{"compound": "Pt2NbSe3Te3", "space_group": "P3m1", "method": "rVV10", "mean density of states in a window of roughly ±0.2 eV centred on E_F [states/eV per atom]": 0.450, "Hill shear modulus [GPa]": 24.88, "Young's modulus E in the Hill approximation [GPa]": 63.01, "C11 [GPa]": 123.0, "C12 [GPa]": 38.39, "C13 [GPa]": 27.99}